Simulation summary

We ran LAK on r2SCAN geometries on an O atom (bonded to 1 In, 1 Ga and 2 Zn; 3.45 Å from the defect) at an O vacancy (charge +2; the missing O was bonded to 1 In, 1 Ga and 1 Zn; nearest metals In at 2.1 Å, Zn at 2.2 Å, Ga at 2.4 Å, Zn at 2.9 Å and Zn at 3.0 Å) in amorphous InGaZnO4 (remark: such values missed their lab check; a learned potential made the glass; the sign means little, as η is near 1) and found that its ¹⁷O quadrupolar coupling constant C_Q is -0.95 MHz.